| Formula | Space group | Method | Enthalpy of mixing ΔH_mix from the Fmm2 end members ZnGa2Po4 and ZnGa2Te4 [meV/atom] |
|---|---|---|---|
| ZnGa2Po2Te2 | C2 | PBEsol | 0.823 |